r2SCAN+rVV10 run on BaFeTeO6 (P312), (11-20) surface, 10.2 Å film finished: ionization potential = 6.6 eV
WC run on Li2TaO3(010) surface (C2/m), t_film = 4.4 Å finished: ionization potential = 4.7 eV
SCAN+rVV10 run on Sr4Sb2O(100) surface (I4mm), t_film = 9.9 Å finished: ionization potential = 2.9 eV
N12 run on CdO(111) surface (Pm-3n), t_film = 7.2 Å finished: ionization potential = 5.7 eV
PBEsol+D3(BJ) run on AuBiO2, (001)-cut slab, around 12 Å in thickness, indices relative to the ordered structure's axes finished: ionization potential = 4.6 eV
r2SCAN meta-GGA run on AsP3 (Pm), sheet, 2 layers (remark: doubtful) finished: ionization potential = 5.5 eV
HISS run on K2PdS2(100) surface (Immm), t_film = 7.2 Å finished: ionization potential = 3.2 eV
r2SCAN+rVV10 run on MgCdSSe(100) surface (Pmn21), t_film = 4.2 Å finished: ionization potential = 6.5 eV
r2SCAN meta-GGA run on In4GaAs4Sb(010) surface (Cm), t_film = 4.3 Å finished: ionization potential = 5.3 eV
mTASK run on Hf2PtSe4Te2, neutral Te-on-Se antisite (site 2 of 4) in a sheet, 27-atom cell (remark: doubtful) finished: ionization potential = 4.8 eV
HISS run on LaCu2F6 (C2/m), (010) surface, 6.1 Å film finished: ionization potential = 5.4 eV
r2SCAN+D3(BJ)-ATM run on Al2O3(010) surface (C2/c), t_film = 8.6 Å finished: ionization potential = 7.3 eV